DFT results

- A15 trivanadium silicide (Pm-3n, No. 223): r2SCAN cell length a 4.678 Å, volumetric mass density 5.870 g/cm³, mean distance to the closest neighbouring atom 2.408 Å; vs experiment: a = 4.722 Å (A15), density = 5.74 g/cm³ (cubic, theoretical density)